DFT results

Ni3Pd intermetallic (I4/mmm, No. 139) | GGA-PBEsol | second-order elastic constant C13 176.6 GPa | second-order elastic constant C33 301.1 GPa | second-order elastic constant C44 127.3 GPa | maximum local spin moment 0.745 μB | ν (Hill average) 0.311 | longitudinal wave velocity of the polycrystalline aggregate 5.823 km s⁻¹
Al4BP5 (I-4m2) | HSE06 hybrid DFT | electron band mass 0.38 m₀
LiAgIn2Se4 (lithium silver indium selenide) (I-4, No. 82) | HSE06 hybrid DFT | ρ 5.017 g/cm^3 | mean nearest-neighbor separation 2.589 Å | a-axis lattice constant 6.090 Å | unit cell dimension c 11.78 Å | average distance from the In site to its 4 nearest neighbors 2.600 Å
Co4Al3Si (cobalt aluminum silicide) (P4/mmm, No. 123) | PBEsol+SOC | calculated band gap 0.00 eV
CoPtNi6Si8 (cobalt platinum nickel silicide) (Pm, No. 6), ε_biax = -3% in the (001) plane, all other strains zero | PET-OMat-S (machine-learned potential) | strain energy 27.49 meV per atom | average in-plane stress (tensile positive) -12.67 GPa
GeSe2 (I-42d) | r2SCAN meta-GGA | calculated minimum direct energy gap 2.237 eV [measured: GeSe2 (P21/c): band gap 2.5 eV (crystalline)]
La2Mg5Si3 (lanthanum magnesium silicide) (P4mm, No. 99) | r2SCAN meta-GGA | enthalpy of formation -0.42 eV/atom
MgHgS2 (magnesium mercury sulfide) (Cm, No. 8) | PET-OMat-S (machine-learned potential) (remark: without LO-TO splitting) | highest Γ-point phonon frequency 335 cm-1